Computed values

A loss peak (mostly the Si-O stretch of O bonded to Hf and Si) in the infrared difference spectrum (after less before, reacting groups only, field normal to the surface, 20 cm-1 line width) of the step O-HfCl3* + MeOH → O-HfCl2(OMe)* + HCl (earlier: HfCl4 binds at O-H and loses Cl as HCl) on SiO₂(101) (α-cristobalite, 4.9 single silanols/nm²) (1.6 nm² per periodic cell) was studied in r2SCAN+rVV10 (remark: not checked against measurements; the product may have lower forms), where its IR int. loss (normalized per cell, height-matched single line) equals 210 km/mol.